Computed values

single In atom on free-standing monolayer 1H-MoSe2 with one Se of the top layer substituted by O, transition state for permeation through the layer; r²SCAN+rVV10; z (mid-plane of the sheet = 0): -1.14 Å; QB(In): 0.78 e; Hirshfeld magnetic moment of In: 0.06 Bohr magnetons; total spin moment of the cell: 1 Bohr magnetons; r_min(In–Se): 2.39 Å; r_min(In–Mo): 2.62 Å
one Nb atom on free-standing monolayer 1H-MoS2 with two neighbouring S vacancies in the upper face, at the transition state for passing through; r²SCAN+rVV10; z (mid-plane of the sheet = 0): -2.43 Å; QB(Nb): 1.29 e; Hirshfeld magnetic moment of Nb: 0.84 Bohr magnetons; total spin moment of the cell: 1 Bohr magnetons; r_min(Nb–S): 2.20 Å; r_min(Nb–Mo): 2.93 Å
one Na atom on substrate-free monolayer 1H-WSe2 with a W-centred vacancy including three of its first-shell Se atoms (cut from the top face), adsorbed state for incidence from below; r²SCAN+rVV10 (remark: this method missed its lab check); z (mid-plane of the sheet = 0): -2.74 Å
one Ru atom on free-standing monolayer 1H-WS2 with two neighbouring S vacancies in the upper face, where it lands from below; r²SCAN+rVV10 (remark: this method missed its lab check); z (mid-plane of the sheet = 0): -2.75 Å
one Zn atom on substrate-free monolayer 1H-WS2 with a W-centred vacancy including three of its first-shell S atoms (cut from the top face), transition state for permeation through the layer; r²SCAN+rVV10; z (mid-plane of the sheet = 0): -0.38 Å; QB(Zn): 0.69 e; Hirshfeld magnetic moment of Zn: 0.00 Bohr magnetons; total spin moment of the cell: 0 Bohr magnetons; r_min(Zn–S): 2.21 Å; r_min(Zn–W): 2.98 Å
single Al atom on S-deficient freestanding monolayer 1H-NbS2, one S atom removed from the top surface, transition state for permeation through the layer; rev-vdW-DF2; z (mid-plane of the sheet = 0): -1.07 Å; QB(Al): 2.22 e; Hirshfeld magnetic moment of Al: 0.00 Bohr magnetons; total spin moment of the cell: 0 Bohr magnetons; r_min(Al–S): 2.18 Å; r_min(Al–Nb): 2.80 Å
single Ru atom on S-deficient freestanding monolayer 1H-TaS2, one S atom removed from the top surface, transition state for permeation through the layer; rev-vdW-DF2; z (mid-plane of the sheet = 0): 0.76 Å; QB(Ru): 0.00 e; Hirshfeld magnetic moment of Ru: 0.64 Bohr magnetons; total spin moment of the cell: 1.07 Bohr magnetons; r_min(Ru–S): 2.28 Å; r_min(Ru–Ta): 2.57 Å
one Na atom on free-standing monolayer GaSe with one Se vacancy in the upper face, where it lands from below; r²SCAN+rVV10 (remark: this method missed its lab check); z (mid-plane of the sheet = 0): -4.29 Å
single Pd atom on S-deficient freestanding monolayer 1H-TaS2, one S atom removed from the top surface, adsorbed state for incidence from below; rev-vdW-DF2 (remark: the same calculation in r2SCAN+rVV10 missed its lab check); z (mid-plane of the sheet = 0): -1.49 Å
one Mo atom on free-standing monolayer 1T-TiS2 with one S vacancy in the upper face, where it lands from below; r²SCAN+rVV10 (remark: this method missed its lab check); z (mid-plane of the sheet = 0): -1.85 Å
Ni single atom + V_Se(top) in free-standing GaSe monolayer, in its most strongly bound position; r²SCAN+rVV10; z (mid-plane of the sheet = 0): 0.53 Å; QB(Ni): -0.53 e; Hirshfeld magnetic moment of Ni: 0.00 Bohr magnetons; total spin moment of the cell: 0 Bohr magnetons; r_min(Ni–Ga): 2.24 Å
Sc (single atom) / free-standing 1L h-BN with one V_N, adsorbed state for incidence from below; r²SCAN+rVV10 (remark: this method missed its lab check); z (mid-plane of the sheet = 0): -2.03 Å